Computed values

alpha-aluminium trifluoride [R3̄c], Clᵢ | DD-RSH-CAM (remark: the guest may have taken a host atom's site; this charge state isn't settled) | shortest Cl–F bond length, q = +5: 1.48 Å
rutile magnesium difluoride, Cl_{F} | HSE06 | shortest Cl–F bond length, q = +2: 1.62 Å | Cl off-site displacement, q = +2: 0.86 Å | shortest Cl–Mg bond length, q = +1: 2.33 Å | Cl off-site displacement, q = +1: 0.09 Å